First-principles data

HSE run on SrCo2Ga2 intermetallic [I4/mmm] (remark: without LO-TO splitting) finished: maximum zone-center phonon frequency (no LO-TO splitting) = 298 1/cm